Computed values

Crystal; Symmetry; System; Method; Remark; Result; experiment
reaction MoCp(CO)* → Mo(CO)* + (Cp)* on Mo(110); -; -; harmonic transition-state theory on rev-vdW-DF2; "this method missed its lab check on barriers; close to its periodic image, so may depend on the cell's size"; "log10(kf/s⁻¹) at 200 °C 2.0; log10(kf/s⁻¹) at 300 °C 3.9; log10(kf/s⁻¹) at 400 °C 5.2"; -
Ti-site-substituted SrTiO3 in the perovskite structure (1 Hf per 4 f.u.); -; (110) film at -2% biaxial strain, space group P1, pseudocubic axes a ≤ b; DFT-LDA; "not checked against measurements; for one orientation of the dopants; omits the quantum motion that keeps real SrTiO3 non-polar; includes local shifts around the defects"; "mean polar displacement Δ_Ti along a 0.041 angstrom; average b-axis polar displacement of titanium atoms 0.034 angstrom; average Ti polar off-centering along c 0.001 angstrom"; -
hydroxylated α-Al2O3(0001), with 15.3 bridging OH per nm²; -; "band of the bend of OH bonded to two Al (the highest in wavenumber of 3 such; one mode per cell) at the reacting site before the step O-H* + SiCl4 → O-SiCl3* + HCl, 1.4 nm² cell"; rev-vdW-DF2; not checked against measurements; absolute IR intensity A per cell (E-field perpendicular to the surface) 2.3 km/mol; -
gas-phase electron-impact dissociative ionization ScOBr + e⁻ → Br⁺ + ScO + 2e⁻; -; -; PBE0-D3(BJ)//ωB97X-D3(BJ); not checked against measurements; thermochemical threshold at 0 K 15.87 eV; -
amorphous 2:1:1 indium-gallium-zinc oxide; -; "O atom (bonded to 2 In, 1 Ga and 1 Zn; 3.28 Å from the defect) at interstitial H (charge -1; as a hydroxyl; nearest metals Zn at 2.5 Å, Zn at 2.6 Å, In at 2.6 Å, In at 2.8 Å and Ga at 2.8 Å)"; r2SCAN meta-GGA; "such values missed their lab check; a learned potential made the glass; metals trap two of the electrons, and in HSE06 such forms are almost never as stable as charge +1; includes a lasting rearrangement of the glass"; "nuclear quadrupole coupling constant C_Q of ¹⁷O -2.03 MHz; ηQ 0.23"; -
the reaction Rh(cod)(Cp)* → Rh(cyclo[CH2CH2CHCHCH2CHCHCH])(Cp)* + H* on Rh(111) precovered with 1.3 (Cp) per nm²; -; 1.57 nm² cell, cod: 1,5-cyclooctadiene; harmonic transition-state theory on RPBE//rev-vdW-DF2; "any barrier to entering the layer is left out; may be too fast, as any rise to the separated fragments isn't counted"; log10 of the reactive sticking coefficient at 300 °C, neglecting site blocking by the layer -16.1; -
W(CH3)3* → W(CH3)2* + CH3* on Si-terminated tetragonal WSi2(112); -; -; harmonic transition-state theory on rev-vdW-DF2; "this method missed its lab check on barriers; the saddle has no imaginary mode on a rigid slab; further bonds break past the saddle"; "log10(kf/s⁻¹) at 200 °C 10.2; log10(kf/s⁻¹) at 300 °C 10.7; log10(kf/s⁻¹) at 400 °C 11.0; log10 of the reverse reaction rate per site in s⁻¹ at unit coverages and 300 °C -5.8"; -
B2 CdAu; Pm-3m; -; r2SCAN meta-GGA; the lattice has imaginary phonons at 295 K in one or more functionals; lattice parameter a 3.352 angstrom; a = 3.34 Å (CsCl type)
methylated amorphous SiO2 (a model of SiOCH), with 2.8 Si-CH3 and 1.4 OH per nm²; -; "tricarbonyl(trimethylenemethane)ruthenium adsorbed on a full inhibitor layer of tris(dimethylamino)(methyl)silane (bound by SiMe(NMe2)3 + H* → SiC5H15N2* + C2H7N; 0.7 per nm²), 1.45 nm² cell, gas at 10 Pa"; transition-state theory on ωB97M-V//r2SCAN+rVV10; "not checked against measurements; one patch of a glass that a learned potential made; the slab may have a lower form; with estimated vibrations"; common logarithm of the fraction of sites occupied by the intact molecule at equilibrium at 250 °C, disregarding reactions -8.8; -
hydroxylated m-HfO2(-111) with terminal and bridging OH coverages of 2.3 and 2.3 nm⁻²; -; "N atom (bonded to 2 C and Hf, and to Hf of the surface; one of 2 alike) of intact adsorbed Hf(NEtMe)4, coverage 0.76 per nm²"; r2SCAN ΔSCF on r2SCAN+rVV10 geometries; not checked against measurements; "N 1s core-level shift relative to N bonded to 2 C and one Hf in gas-phase Hf(NEtMe)4 -0.12 eV; initial-state N 1s binding energy shift with respect to N bound to 2 C and Hf in gaseous TEMAH 0.99 eV; N 1s final-state shift vs. N bonded to 2 C and Hf in TEMAHf vapor -1.11 eV"; -
entrance-channel complex of the gas-phase MoOF4 + c-(CH2SiH2CH2SiH2) → MoO(CH2SiH2CH2SiH2F)F3 reaction; -; "singlet; second reactant: a molecular model of a carbosilane ring of two Si; surface modeled: a low-k organosilicate"; PW6B95-D3(BJ)//ωB97X-D3(BJ); not checked against measurements; enthalpy change from the free reactants at 298 K -29.5 kJ mol⁻¹; -
wurtzite GaN; P63mc; Sb on Ga's site, in its lowest form at each charge; HSE06 hybrid DFT; not checked against measurements; "(+2/+1) CTL above the VBM 2.53 eV; pressure coefficient of the (+2/+1) transition level relative to the valence band maximum 17 meV/GPa; ∂(E_CBM − ε(+2/+1))/∂P 22 meV/GPa"; -
clean (100) facet of TiN; -; ordered monolayer of the thiol C4H10S (R-SH → RS* + ½ H2, R = butyl), 4.48 molecules per nm², 2 per cell; rev-vdW-DF2; not checked against measurements; "energy change per molecule on reaction of the gas with the uncoated surface (negative if energy is released) -1.42 eV; ΔE_rxn per unit area (vs uncoated surface + gas, negative if exothermic) -6.4 eV/nm²; surface work function prior to functionalisation 3.18 eV"; -
amorphous-phase Ga2O3; -; "Ga atom (bonded to 4 O; 2.88 Å from the defect) at interstitial H (charge -1; as H on metal; nearest metals Ga at 1.6 Å, Ga at 1.9 Å, Ga at 2.8 Å, Ga at 2.9 Å and Ga at 2.9 Å)"; HSE06 on r2SCAN geometries; "such values missed their lab check; a learned potential made the glass; usually not the lowest form at this charge"; nuclear quadrupole coupling constant C_Q of ⁷¹Ga 14.0 MHz; -
ruthenium; P63/mmc; cleavage through a sheet of Sc on Ru sites in the (0001) plane, 3.95 Sc per nm² or 1 per 4 primitive cells of the plane, neutral cell, cut between atomic planes 2.13 Å apart; r2SCAN meta-GGA; this method missed its lab check; "change in relaxed ideal work of fracture per Sc atom (energy at the new surface minus that in the bulk, negative if embrittling) -1.18 eV; change in relaxed work of separation ΔW_sep/W_sep,0 relative to the pure crystal -13.0 %"; -
tetragonal (P42/nmc) ZrO2 with uncompensated O vacancies on 4.69% of the O sites; -; stress-free, Zr32O61 cell; HSE06 on r2SCAN+rVV10 geometries; not checked against measurements; "highest occupied level relative to that of the polar Pca2_1 phase, aligned at the anions 0.62 eV; conduction-band offset relative to the polar Pca21 phase (anion-aligned) 0.18 eV"; -
the intermediate in the aqueous cleavage of the Si-O bond of SiH(OH)2-OSiH3 (a cluster model of hydrogen silsesquioxane) by F⁻; -; "3 further explicit waters, etchant at 1 mol/L, associative path; at this point: adduct"; ωB97M-V/SMD//B3LYP-D4; -; "Si-O WBO (bond to leaving group) 0.53; intrinsic atomic orbital partial charge on the central silicon atom 1.68 e; q_IAO(leaving O) -1.03 e; Si-F WBO (newly formed bond) 0.45"; -
gas-phase electron-impact dissociative ionization e + FeBr(CO)2 → Fe(CO)2⁺ + Br + 2e; -; -; PBE0-D3(BJ)//ωB97X-D3(BJ); "not checked against measurements; a ground state's spin is unsure"; thermochemical threshold at 0 K 10.10 eV; -
surface step CH3C(CH3)N* + O* → CH3C(CH2)N* + OH* on the (111) face of nickel; -; -; harmonic transition-state theory on rev-vdW-DF2; this method missed its lab check on barriers; "log10(kf/s⁻¹) at 200 °C, per site at unit coverages 3.5; log10(kf/s⁻¹) at 300 °C, per site at unit coverages 5.1; log10(kf/s⁻¹) at 400 °C, per site at unit coverages 6.2; log10 of the reverse reaction rate per site in s⁻¹ at unit coverages and 300 °C 8.3"; -
non-crystalline InGaZnO4 formed by cooling at 3 kelvin per picosecond; -; "In atom (bonded to 6 O; 3.19 Å from the defect) at interstitial H (charge -1; as a hydroxyl; nearest metals Ga at 2.4 Å, In at 2.5 Å, In at 2.8 Å, In at 3.2 Å and Zn at 3.3 Å)"; r2SCAN meta-GGA; "such values missed their lab check, which had only other elements; a learned potential made the glass; it may ionize in a larger cell; metals trap two of the electrons, and in HSE06 such forms are almost never as stable as charge +1; includes a lasting rearrangement of the glass; the sign means little, as η is near 1"; "nuclear quadrupole interaction constant C_Q(¹¹⁵In) -125 MHz; ηQ 0.91"; -
hafnium; P63/mmc; N_i defect, most stable site, N next to 6 Hf, N taken from NH3 with release of H2; r2SCAN meta-GGA; this method missed its lab check on heats of solution; "solution energy E_sol excluding zero-point energy -3.32 eV; E_sol (with ZPE) -3.75 eV"; -
F in place of one Ni atom 4.0 Å below the Ni/Si-terminated NiSi(111) surface; -; axes b < a < c, F relaxes off the site; RPBE on rescaled rev-vdW-DF2 geometries; the same calculation in rev-vdW-DF2 missed its lab check on pure metals; substitution energy with F referenced to HF(g) − ½ H2(g) and Ni to ferromagnetic bulk Ni 3.47 eV; -
Ge(100)-(2×1), with one H on each dimer atom; -; etch step (*Ge)2(*GeH)GeH + H2(g) → (*Ge)(*GeH)GeH2 + *GeH (H2 breaking the Ge-Ge back bond), 1.28 nm² cell; r2SCAN+rVV10; -; "Δμz per cell (TS − initial surface, z pointing out of the surface) -0.18 e Å; change in the slab's outward dipole per simulation cell from the unreacted surface to the products before desorption -0.02 e Å"; -
hydrogenated amorphous silicon carbonitride (SiCN:H) with 39% H (modelled as Si36N22C28H54); -; one CO2 molecule, at one cell's bottleneck, in a ring of 12 Si, 5 C and 7 N atoms, centred 1.79 Å from the nearest atom of the undisturbed glass, closest contact O to H 1.99 Å; r2SCAN on r2SCAN+rVV10 geometries; "not checked against measurements; the glass is a bond-switching model; for the intact gas, which may also react with the glass"; "overall permeation barrier along the optimal minimum-energy path (MEP) through the glass, referenced to the isolated gas species 1.47 eV; migration barrier from the lowest-energy site to the highest saddle point on the most favorable path through the glass 1.74 eV"; -